Zn adatom on a free-standing 1H-MoTe2 monolayer containing a single top-layer Te vacancy, relaxed adsorption geometry, approach from above, periodic sheet of 62 atoms by r²SCAN+rVV10 -> E_HOMO vs. vacuum level on the side with the atom -4.99 eV, lowest unoccupied eigenvalue aligned to the electrostatic vacuum potential on the atom's side -4.21 eV